r2SCAN with HSE06 band edges predicts that S on F's site in IrF3 (space group R-3c) has a luminescence band width at room temperature for capture of a hole by the defect with charge -1 of 0.25 eV.
r2SCAN with HSE06 band edges gives the N_Se defect in Zn4SeS3 (space group No. 215) (remark: further charges may be stable) a number of unpaired spins in charge state 0 of 1 and a number of unpaired spins in charge state -1 of 0.00.